formula & theory & conduction band offset E$_{c}$(GaP$_{0.375}$Sb$_{0.625}$) − E$_{c}$(InP$_{0.875}$Sb$_{0.125}$) [eV] & valence band offset E$_{v}$(InP$_{0.875}$Sb$_{0.125}$) − E$_{v}$(GaP$_{0.375}$Sb$_{0.625}$) [eV] & calculated bandgap of InP$_{0.875}$Sb$_{0.125}$ [eV] & calculated bandgap of GaP$_{0.375}$Sb$_{0.625}$ [eV] \\
\hline
InP0.875Sb0.125/GaP0.375Sb0.625 on InP(001) & HSE06 + spin-orbit coupling & 0.507 & -0.453 & 0.925 & 0.979 \\